Simulation summary

Q: What does PET-MAD-S 1.6 (machine-learned potential) give for LiInO2 in I41/amd (external pressure of 20 GPa)?
A: The atomic volume is 9.4 Å^3/atom.

Q: What does PBEsol give for Al5BN3Sb3 in Cm (external pressure of 3 GPa)?
A: The atomic volume is 15.7 Å^3/atom.